## MgTi4S8 (space group C2/m)
DFT (r2SCAN) results
real part of the dielectric function at 633 nm: 4.4
Im(ε) at 633 nm: 9.0

## BaIr2GeP (space group I4mm)
DFT (r2SCAN) results
real part of the dielectric function at 633 nm: 8.0
Im(ε) at 633 nm: 18

## NbVMoFe (space group F4̄3m)
DFT (r2SCAN) results
real part of the dielectric function at 633 nm: -0.16
Im(ε) at 633 nm: 31

## Y₃IrSi₃ (space group C2/m)
DFT (r2SCAN) results
real part of the dielectric function at 633 nm: 6.9
Im(ε) at 633 nm: 12

## La₄BiTe₃ (space group Cmmm)
r2SCAN+rVV10 results
real part of the dielectric function at 633 nm: 4.6
Im(ε) at 633 nm: 4.9

## Mg6InGa2 (space group Immm)
DFT (r2SCAN) results
real part of the dielectric function at 633 nm: -21
Im(ε) at 633 nm: 25

## Ba₃YSe₄ (space group Cmmm)
r2SCAN+rVV10 results
real part of the dielectric function at 633 nm: 3.1
Im(ε) at 633 nm: 0.27

## Ca₂CuZn₅ (space group Cmcm)
DFT (r2SCAN) results
real part of the dielectric function at 633 nm: -17
Im(ε) at 633 nm: 13

## V₆RhGe (space group Pm3̄)
DFT (r2SCAN) results
real part of the dielectric function at 633 nm: -11
Im(ε) at 633 nm: 35

## TiTaB₄ (space group I4̄m2)
DFT (r2SCAN) results
real part of the dielectric function at 633 nm: -7.5
Im(ε) at 633 nm: 12

## Y₃Mg₃CuZnAl (space group P6̄)
DFT (r2SCAN) results
real part of the dielectric function at 633 nm: -12
Im(ε) at 633 nm: 21

## La₂GeSi₃ (space group Fmmm)
DFT (r2SCAN) results
real part of the dielectric function at 633 nm: -12
Im(ε) at 633 nm: 16

## SrY₂Ir₂ (space group I4/mmm)
DFT (r2SCAN) results
real part of the dielectric function at 633 nm: 2.2
Im(ε) at 633 nm: 17

## Y5In4Ga (space group P4/mmm)
DFT (r2SCAN) results
real part of the dielectric function at 633 nm: -2.7
Im(ε) at 633 nm: 27

## CaGaGe (space group Imm2)
DFT (r2SCAN) results
real part of the dielectric function at 633 nm: 6.2
Im(ε) at 633 nm: 14

## YTi5 (space group P-62m)
DFT (r2SCAN) results
real part of the dielectric function at 633 nm: 3.6
Im(ε) at 633 nm: 28

## Sc₃PdAl₁₂ (space group P4/mmm)
DFT (r2SCAN) results
real part of the dielectric function at 633 nm: -3.9
Im(ε) at 633 nm: 33

## SrPd₂Sn₂ (space group C2/m)
DFT (r2SCAN) results
real part of the dielectric function at 633 nm: -5.2
Im(ε) at 633 nm: 14

## ScNi5P2 (space group Immm)
DFT (r2SCAN) results
real part of the dielectric function at 633 nm: -3.5
Im(ε) at 633 nm: 16

## SrAg4Ga2 (space group Cmmm)
DFT (r2SCAN) results
real part of the dielectric function at 633 nm: -11
Im(ε) at 633 nm: 12

## Ti₃Ta₄Nb₄ (space group C2/m)
DFT (r2SCAN) results
real part of the dielectric function at 633 nm: -5.3
Im(ε) at 633 nm: 12

## Sr₂NiSn₂ (space group C2/m)
DFT (r2SCAN) results
real part of the dielectric function at 633 nm: 0.10
Im(ε) at 633 nm: 14

## Ta₂IrSi₂ (space group C2/m)
DFT (r2SCAN) results
real part of the dielectric function at 633 nm: 7.8
Im(ε) at 633 nm: 23

## Y2CuAl3 (space group P63/mmc)
DFT (r2SCAN) results
real part of the dielectric function at 633 nm: -0.13
Im(ε) at 633 nm: 20

## CoNi₉Ge₂ (space group P4/mmm)
DFT (r2SCAN) results
real part of the dielectric function at 633 nm: -14
Im(ε) at 633 nm: 26

## Ba3Cu3Ga8 (space group Immm)
DFT (r2SCAN) results
real part of the dielectric function at 633 nm: -0.35
Im(ε) at 633 nm: 25

## BaPtCu2 (space group R3m)
DFT (r2SCAN) results
real part of the dielectric function at 633 nm: -0.22
Im(ε) at 633 nm: 11

## SrCa2LaCu (space group P4/mmm)
DFT (r2SCAN) results
real part of the dielectric function at 633 nm: -7.8
Im(ε) at 633 nm: 9.6

## Mg4In7Sn (space group P-1)
DFT (r2SCAN) results
real part of the dielectric function at 633 nm: -41
Im(ε) at 633 nm: 21

## LaMg6Ag (space group R-3m)
DFT (r2SCAN) results
real part of the dielectric function at 633 nm: -22
Im(ε) at 633 nm: 28

## LaCo₄Cu (space group P6̄m2)
DFT (r2SCAN) results
real part of the dielectric function at 633 nm: -5.3
Im(ε) at 633 nm: 22

## PdCuAl₃ (space group Cmc2₁)
DFT (r2SCAN) results
real part of the dielectric function at 633 nm: -2.0
Im(ε) at 633 nm: 34